Calculated properties

Formula, System, Theory, Remark, Result
amorphous InGaZnO4, "O atom (neighbours Ga at 1.87 Å (which has 4 O), Zn at 1.90 Å (3 O), Zn at 1.99 Å (4 O), In at 2.36 Å (5 O); 2.94 Å from the defect) at an O vacancy (charge +2; the missing O was bonded to 1 Ga and 2 Zn; nearest metals Zn at 2.6 Å, Zn at 2.8 Å, Zn at 2.9 Å, Ga at 2.9 Å and Ga at 3.5 Å)", LAK on r2SCAN geometries, such values missed their lab check; a learned potential made the glass, ¹⁷O NMR quadrupolar coupling parameter C_Q 2.20 MHz; EFG asymmetry parameter η 0.42
amorphous Si3N4 with 4.3 NH2 and 4.3 NH per nm², "reaction N-H* + Ru(cymene)(chd) → N-Ru(cymene)(chd·H)* (Ru(cymene)(chd) = (1,3-cyclohexadiene)(p-cymene)ruthenium), 1.16 nm² cell", rev-vdW-DF2//r2SCAN+rVV10, r2SCAN+rVV10 missed its lab check on barriers; a lower path may exist; crowded by its periodic images; its edge-sharing tetrahedra may be unusually reactive; one patch of a glass that a learned potential made; the slab has a lower form, activation barrier relative to the adsorbed state 1.58 eV; ΔE_TS (vs. separated reactants) 0.69 eV